SiO2 on Si0.75Ge0.25(110) strained to Si, Si dangling bond (backed by three Si, a centre of the Pb family) near the interface, 0.8 Å into the Si0.75Ge0.25 from interface 2 / HSE06 (remark: one site in one model) / net spin magnetic moment in charge state -1 0.00 μB / distance from the Si atom to its nearest bonded neighbour, Si, charge state -1 2.332 Å / IAO partial charge on Si (charge state -1) -0.33 e
W_Ga-H complex near the a-SiO2/a-InGaZnO4 interface, 2.7 Å into the amorphous InGaZnO4 from interface 1 / HSE06 (remark: one site in one model) / net spin magnetic moment in charge state +1 1 μB / maximum Hirshfeld spin moment on a single atom (W), charge state +1 0.76 μB
O vacancy near the interface of amorphous HfO2 on one-layer MoS2, 2.1 Å into the amorphous HfO2 from interface 1, at a site bonded to 3 Hf / HSE06+D3(BJ) (remark: one site in one model) / net spin magnetic moment in charge state +2 0.00 μB / shortest Hf–Hf internuclear distance across the vacancy with defect charge q = +2 3.58 Å
missing O atom near the SiO2-on-Si3N4 interface, 0.4 Å into the amorphous SiO2 from interface 1, at a site bonded to 2 Si / HSE06 (remark: one site in one model) / net spin magnetic moment in charge state 0 0.00 μB / shortest Si–Si internuclear distance across the vacancy with defect charge q = 0 2.38 Å